Calculated properties

Within r²SCAN, dilute-limit Zn incorporation in hexagonal YSi2 is found to have a heat of solution of Zn of -0.82 eV, a heat of solution of Zn at saturation of -0.39 eV and a change of volume by one atom of Zn of 0.2 Å³.

Within r²SCAN, dilute-limit Zn incorporation in ScHfN2 in No. 166 is found to have a heat of solution of Zn of 1.16 eV, a heat of solution of Zn at saturation of 1.16 eV and a change of volume by one atom of Zn of -1.8 Å³.